Calculations on NaAlSe2O8 in C2/m with r²SCAN+D3(BJ) yield a one-third of the trace of the high-frequency dielectric tensor of 2.736 and a static refractive index n(0) averaged over directions of 1.654.

Calculations on CdP<sub>4</sub> (cadmium tetraphosphide) in P2<sub>1</sub>/c with DFT (LDA) yield a minimum optical phonon frequency ω<sub>min</sub> at the Γ point (imaginary modes negative) of 33.40 cm⁻¹.

With PBEsol+D3(BJ), we obtain for Zn<sub>5</sub>SSe<sub>4</sub> in R3m a volume per atom of 21.1 A^3/atom.

With DFT-HSE06, we obtain for BeAuAs in P6<sub>3</sub>mc a DOS within ~0.2 eV of E<sub>F</sub> of 0.060 states/eV per atom.